DFT results

Q: What does OFR2 give for Ba2TeO (P4/mmm) (remark: doubtful: the cell and its end members may not have kept one structure)?
A: The excess enthalpy over a mechanical mixture of Fm-3m BaO and Fm-3m BaTe is 538.9 meV/atom.

Q: What does r²SCAN give for Ba4TeO3 (Pm-3m) (remark: doubtful: the cell and its end members may not have kept one structure)?
A: The excess enthalpy over a mechanical mixture of Fm-3m BaO and Fm-3m BaTe is 556.2 meV/atom.

Task: estimate the PET-OMAD-S (machine-learned potential) result for Ba4Te3O (Pm-3m) (remark: doubtful: the cell and its end members may not have kept one structure).
Answer: excess enthalpy over a mechanical mixture of Fm-3m BaO and Fm-3m BaTe 311.0 meV/atom